LaCoAl (P4/nmm) was studied in r2SCAN, where its shear modulus G equals 22 GPa and its modulus of elasticity equals 58 GPa.
Within r2SCAN+rVV10, Y3GaN (Pm-3m) is found to have a shear modulus G of 73 GPa and a modulus of elasticity of 175 GPa.
Ir2Be2Zn (P4/mbm) was studied in r2SCAN, where its shear modulus G equals 83 GPa and its modulus of elasticity equals 222 GPa.
LiSbS2 (R-3) was studied in r2SCAN+D4, where its shear modulus G equals 18 GPa and its modulus of elasticity equals 44 GPa.
V2CuAl5 (P4/mmm) was studied in r2SCAN, where its shear modulus G equals 85 GPa and its modulus of elasticity equals 208 GPa.
LaCu4Ga (Cmmm) was studied in r2SCAN, where its shear modulus G equals 42 GPa and its modulus of elasticity equals 111 GPa.
Within r2SCAN, ScNi5 (F-43m) is found to have a shear modulus G of 87 GPa and a modulus of elasticity of 224 GPa.
Within r2SCAN, Ho2W3O12 (R-3c) is found to have a shear modulus G of 16 GPa and a modulus of elasticity of 43 GPa.
Within r2SCAN+rVV10, ordered In0.5Al0.5P (I-42d) is found to have a shear modulus G of 42 GPa and a modulus of elasticity of 107 GPa.
Within r2SCAN, Hf12Re5Os4Ag5 (Cmmm) is found to have a shear modulus G of 87 GPa and a modulus of elasticity of 224 GPa.
Within r2SCAN, BaTi2AlO (P4/nmm) is found to have a shear modulus G of 33 GPa and a modulus of elasticity of 85 GPa.
NaY2S3 (Immm) was studied in r2SCAN, where its shear modulus G equals 47 GPa and its modulus of elasticity equals 117 GPa.